Calculated properties

DFT-r2SCAN run on O vacancy in the vicinity of the a-InGaZn4O7/a-Al2O3 interface, 0.2 Å from interface 2 in a-InGaZn4O7, coordinated by 1 Al, 1 In and 1 Zn, E_F at the a-InGaZn4O7 VBM, chemical potential referenced to O2 molecules (remark: one site in one model; a lower structure may be missing; not checked against measurements) finished: E_form(q = +2) = 1.12 eV